DFT results

PBEsol predicts that orthorhombic Br2Cl3IRb2S in No. 42 (lattice fixed to that of Cs2SICl3Br2) (remark: without LO-TO splitting) has a highest Γ-point phonon frequency of 322 cm^-1.

PBEsol predicts that trigonal ordered Si0.4375Ge0.5625 in No. 156 (remark: without LO-TO splitting) has a highest Γ-point phonon frequency of 476 cm^-1.

HSE06 predicts that Al3BN3Sb in P3m1 (remark: without LO-TO splitting) has a highest Γ-point phonon frequency of 899 cm^-1.

r2SCAN predicts that trigonal Ga2In3N6Sc in No. 156 (remark: without LO-TO splitting) has a highest Γ-point phonon frequency of 696 cm^-1.

rVV10 predicts that trigonal MoNbSe3Te in No. 156 (remark: without LO-TO splitting) has a highest Γ-point phonon frequency of 288 cm^-1.

PBEsol gives PtRh2Cd in Cmmm (remark: without LO-TO splitting) a highest Γ-point phonon frequency of 240 cm^-1.

r2SCAN predicts that tetragonal Mo4Ta in No. 87 ((001) biaxial strain, ε = +3.6%) (remark: without LO-TO splitting) has a highest Γ-point phonon frequency of 232 cm^-1.

r²SCAN+D3(BJ) gives rhombohedral indium monotelluride in No. 160 ((0001) biaxial strain, ε = -4.5%) (remark: without LO-TO splitting) a highest Γ-point phonon frequency of 219 cm^-1.